Computed values

Within HSE06, orthorhombic ClF3PdRb2 [Amm2, no. 38] (strained +4.5% in shear between [001] and [010]) is found to have a theoretical Eg^dir of 3.799 eV, a strain energy of 1.955 meV per atom and a shear stress of 0.592 GPa. trigonal Ca2O3Sr [P-3m1, no. 164] (at 2 GPa) was studied in HSE06, where its theoretical Eg^dir equals 5.266 eV.